Computed values

amorphous InGaZnO4 quenched at 3 K/ps, O atom (bonded to 1 In, 2 Ga and 1 Zn; to 1 In, 1 Ga and 1 Zn without the defect; 2.48 Å from the defect) at an O vacancy holding two H (charge 0; as two H on metals; the missing O was bonded to 3 Ga; nearest metals Ga at 1.6 Å, Ga at 2.1 Å, Ga at 2.8 Å, Ga at 2.9 Å and Zn at 3.3 Å) by LAK on r2SCAN geometries (remark: such values missed their lab check; a learned potential made the glass; includes a lasting rearrangement of the glass) → ¹⁷O quadrupolar coupling constant C_Q 3.67 MHz
amorphous oxide with a metal composition of In:Ga:Zn = 2:1:2, O atom (bonded to 1 In and 3 Zn; 3.71 Å from the defect) at an O vacancy (charge 0; the missing O was bonded to 2 In and 2 Zn; nearest metals In at 2.0 Å, In at 2.2 Å, Zn at 2.6 Å, Zn at 3.1 Å and In at 3.7 Å) by LAK on r2SCAN geometries (remark: such values missed their lab check; a learned potential made the glass; it may ionize in a larger cell) → ¹⁷O quadrupolar coupling constant C_Q 2.11 MHz
amorphous In-Ga oxide (In:Ga = 2:1), O atom (bonded to 4 In at 2.08 to 2.46 Å), defect-free, quenched sample 2 by DFT (r2SCAN) (remark: such values missed their lab check; a learned potential made the glass) → ¹⁷O quadrupolar coupling constant C_Q 3.24 MHz, EFG tensor asymmetry 0.43
amorphous In-Ga-Zn oxide (In:Ga:Zn = 1:2:1), O atom (bonded to 2 Ga and 1 Zn; 2.87 Å from the defect) at an O vacancy (charge +2; the missing O was bonded to 2 In and 1 Ga; nearest metals Ga at 2.0 Å, In at 2.0 Å, In at 2.9 Å, In at 3.4 Å and Ga at 3.5 Å) by DFT (r2SCAN) (remark: such values missed their lab check; a learned potential made the glass; includes a lasting rearrangement of the glass) → ¹⁷O quadrupolar coupling constant C_Q 4.99 MHz, EFG tensor asymmetry 0.81